First-principles data

formula  symmetry  case  functional  remark  result  lab value
monoclinic Li$_{2}$CdSiS$_{2}$Se$_{2}$  Cc  +1.5% biaxial strain in the (001) plane  r2SCAN meta-GGA  -  hole mass (harmonic mean over directions) 0.872 m_e; energy relative to the unstrained cell 2.405 meV/atom; mean in-plane stress, positive in tension 1.221 GPa  -
rhombohedral NaBiSTe  R3m  -  HSE06 hybrid DFT  doubtful  hole mass (harmonic mean over directions) 0.648 m_e  -
monoclinic C$_{6}$N$_{6}$Se$_{3}$  P2$_{1}$  at 2 GPa  r2SCAN+D3(BJ)  -  hole mass (harmonic mean over directions) 1.299 m_e  -
cubic Hf$_{4}$IrRh$_{3}$As$_{4}$  P-43m  -  vdW-DF-cx  -  hole mass (harmonic mean over directions) 0.202 m_e  -
MgZrO3  P4mm  -  r2SCAN+rVV10  doubtful  hole mass (harmonic mean over directions) 1.514 m_e  -
triclinic C$_{16}$H$_{10}$ZnN$_{4}$O$_{2}$  P-1  at 2 GPa  r2SCAN+D3(BJ)  -  hole mass (harmonic mean over directions) 1.819 m_e  -
tetragonal Y$_{2}$TeO$_{6}$  I-42m  -  revTPSS  doubtful  hole mass (harmonic mean over directions) 1.681 m_e  -
monoclinic Hf$_{2}$TiSiO$_{8}$  P2/m  -  r2SCAN meta-GGA  -  hole mass (harmonic mean over directions) 1.865 m_e  -
orthorhombic NaHg$_{2}$GaS$_{4}$  Ama2  -  BEEF-vdW  doubtful  hole mass (harmonic mean over directions) 0.525 m_e  -
Sc2S2Se  R-3m  -  SCAN  -  hole mass (harmonic mean over directions) 0.941 m_e  -
monoclinic Pb$_{3}$As$_{2}$O$_{8}$  C2/m  -  rev-vdW-DF2  doubtful: it relaxed to a cell whose proportions differ from the given one's by over 8%  hole mass (harmonic mean over directions) 3.453 m_e  -
orthorhombic HfO$_{3}$  Cmcm  +1% biaxial strain in the (010) plane, other dimensions held  rev-vdW-DF2  doubtful  hole mass (harmonic mean over directions) 3.331 m_e  -
rhombohedral BN  -  at 6 GPa  non-SCC DFTB+LJ (tight binding)  doubtful  hole mass (harmonic mean over directions) 0.932 m_e  -
tetragonal AuAlSe$_{2}$  I-42d  -  AM05  doubtful: the gap is so narrow that the bands may be inverted  hole mass (harmonic mean over directions) 0.117 m_e  -
tetragonal Rb$_{2}$MoOCl$_{5}$  I4mm  -  DFT (PBEsol)  -  hole mass (harmonic mean over directions) 2.144 m_e; largest spin moment on one atom 0.807 μB  -
orthorhombic CAuClSe  Cmcm  -1.5% biaxial strain in the (010) plane  DFT-LDA  -  hole mass (harmonic mean over directions) 1.298 m_e  -
Rb3KZn2Pb2  Pm, no. 6  -  GLLB-SC  -  hole mass (harmonic mean over directions) 1.299 m_e  -
orthorhombic ordered GeSe$_{0.5}$Te$_{0.5}$  Pmn2$_{1}$  +2.4% biaxial strain in the (010) plane  DFT-LDA  -  hole mass (harmonic mean over directions) 0.365 m_e  -
Cd3S2Te  Cm  +4.5% biaxial strain in the (001) plane  r2SCAN meta-GGA  -  hole mass (harmonic mean over directions) 0.500 m_e; mean in-plane stress, positive in tension 3.604 GPa  -
tetragonal ZrSnSe$_{2}$S$_{2}$  P-4  at 6 GPa  DFT-LDA  doubtful  hole mass (harmonic mean over directions) 0.794 m_e  -
vacancy-ordered double perovskite Cs2PtCl6  Fm-3m  +0.8% uniaxial strain along [110]  GLLB-SC  doubtful  hole mass (harmonic mean over directions) 4.458 m_e  -
triclinic IBrCl$_{2}$  P-1  -  DFT-LDA  -  hole mass (harmonic mean over directions) 2.227 m_e  -
trigonal HgHfN$_{2}$  P3m1  -  r2SCAN meta-GGA  -  hole mass (harmonic mean over directions) 0.276 m_e  -
trigonal RaCd$_{2}$P$_{2}$  P-3m1  -  r2SCAN meta-GGA  -  hole mass (harmonic mean over directions) 0.190 m_e  -
InP  -  +4.5% shear strain between [001] and [110]  DFT (PBEsol)  -  hole mass (harmonic mean over directions) 0.114 m_e; energy relative to the unstrained cell 7.013 meV/atom; shear stress 1.969 GPa  unstrained InP (F-43m): hole mass 0.6 m_e (300 K)
TeBr  P-1  on the lattice of TeI  r2SCAN+SOC  -  hole mass (harmonic mean over directions) 2.466 m_e  -
monoclinic Bi$_{2}$Si$_{2}$O$_{7}$  C2/m  -  mBJ  -  hole mass (harmonic mean over directions) 1.043 m_e  -
Ca3In2O6  I4/mmm  -  DFT-LDA  -  hole mass (harmonic mean over directions) 0.907 m_e  -
BaCaMo2O8  I-4  -  vdW-DF-C09  doubtful  hole mass (harmonic mean over directions) 2.546 m_e  -
orthorhombic CdMg$_{4}$SeTe$_{4}$  Imm2  -  r2SCAN+rVV10  -  hole mass (harmonic mean over directions) 0.476 m_e  -
MgCd3Se3Te  Amm2  -  DFT (PBEsol)  -  hole mass (harmonic mean over directions) 0.202 m_e; shear modulus (Hill average) 14.56 GPa; Young's modulus (Hill average) 39.61 GPa; Poisson's ratio (Hill average) 0.360; longitudinal speed of sound in a polycrystal 3.594 km/s  -
Ba2UZnO6  Fm-3m  -  PBEsol+U  doubtful  hole mass (harmonic mean over directions) 1.296 m_e  -